DFT results

gaseous RuH(PF3), name: hydrido(trifluorophosphine)ruthenium by r2SCAN-D4//ωB97X-D3(BJ) (remark: not checked against measurements; an electronic state is unsure) => EA_ad 1.33 eV, vertical detachment energy (VDE) of the anion 2.34 eV
S at the metal/ceramic-type coincidence boundary joining Cu(111) to the Si-terminated (111) face of 3C-SiC, one solute atom per 0.72 nm², matched at 13:9 surface cells, rotated by 13.9°, SiC strained by -1.4% and -1.4% by r2SCAN (remark: not checked against measurements; an idealized interface, with no sites tried inside the SiC; the conductor would break within itself first) => E_seg^FS, solute from a bulk substitutional site in Cu to the Cu fracture surface (negative = binding) -2.22 eV
isolated system of one neutral lithium atom and one neutral rhenium atom, lowest electronic state found, head-on collision, by centre-of-mass energy by scalar-relativistic Hartree-Fock (remark: not checked against measurements) => minimum interatomic separation R_min in a collision at 300 eV 0.537 angstrom, minimum interatomic separation R_min in a collision at 1000 eV 0.3507 angstrom, minimum interatomic separation R_min in a collision at 3000 eV 0.2198 angstrom
gaseous Ge2H4, name: digermene by binary-encounter-Bethe (BEB) theory on Hartree-Fock orbitals with an ωB97M-V threshold => peak total electron-impact ionisation cross-section 9.43 Å²
bare InP(110) surface, N atom (in C6H18HfN3; bonded to 2 C and Hf; one of 2 alike) of the adsorbed product of the step Hf(NMe2)4 → Hf(NMe2)3* + NMe2*, coverage 0.68 per nm² by r2SCAN on r2SCAN+rVV10 geometries (remark: the product may have lower forms) => ground-state QTAIM charge of N -1.25 e, net Bader charge of the core-ionized nitrogen atom, core-hole charge included -1.19 e, Bader electron gain ΔN of the adsorbate in response to core ionization (overestimates the transferred charge) 0.24
gaseous SiMe2(SiH3), name: dimethyl(silyl)silicon by ωB97M-V without VV10//ωB97X-D3(BJ) => μ_tot 1.26 D
gas-phase reaction TiF4 + H2 → TiHF3 + HF by PBE0-D3(BJ) => magnitude of the imaginary frequency at the transition state 524 1/cm, transition-state H-H bond length (bond being broken) 1.124 angstrom, breaking Ti-F bond length in the transition state 2.088 angstrom, F-H distance of the forming bond at the TS 1.074 angstrom, Ti-H distance of the forming bond at the TS 1.815 angstrom
amorphous 2:1:1 indium-gallium-zinc oxide, O atom (bonded to 2 In and 1 Ga; 2.85 Å from the defect) at an O vacancy holding two H (charge 0; as two H on metals; the missing O was bonded to 1 In, 1 Ga and 2 Zn; nearest metals In at 1.9 Å, Ga at 2.0 Å, Zn at 2.1 Å, Zn at 2.2 Å and Zn at 3.6 Å) by LAK on r2SCAN geometries (remark: such values missed their lab check; a learned potential made the glass) => C_Q (e²qQ/h) of ¹⁷O 4.90 MHz
MoHCp2 adsorbed on Mo(321) by r2SCAN+rVV10//rev-vdW-DF2 (remark: the same calculation in rev-vdW-DF2 missed its lab check; some starts fell apart, so it may be short-lived) => ΔEf (vs. Mo(s), CH4(g), H2(g)) 7.77 eV
gas-phase dissociative electron attachment e⁻ + Al(EtCp)Me2 → Al(EtCp)Me + CH3⁻ by PBE0-D3(BJ)//ωB97X-D3(BJ) (remark: not checked against measurements) => thermochemical threshold Eth(0 K) 3.24 eV
thermal ALD of Ru on Ru(0001) from Ru(cymene)(chd), then O2, then H2, doses: 10 Pa for 2 s then 100 Pa for 10 s then 100 Pa for 10 s, with 5 s purges, chd: 1,3-cyclohexadiene, cymene: p-cymene by a mean-field microkinetic model on rev-vdW-DF2 (worse than guessing on published processes) (remark: this model missed its lab check; the model has no sink for the precursor's carbon, so any that stays limits growth; self-limited growth) => net growth per cycle of ruthenium at a deposition temperature of 200 °C 1.6 atoms/nm², net growth per cycle of ruthenium at a deposition temperature of 300 °C 1.6 atoms/nm², net growth per cycle of ruthenium at a deposition temperature of 400 °C 1.2 atoms/nm²
the reaction Ta(CH3)3Cl2* → Ta(CH3)3Cl* + Cl* on Si-terminated TaSi2(10-12) by r2SCAN+rVV10//rev-vdW-DF2 (remark: the same calculation in rev-vdW-DF2 missed its lab check) => activation barrier relative to the adsorbed reactant 0.24 eV, transition-state energy relative to the gas-phase reactant -1.02 eV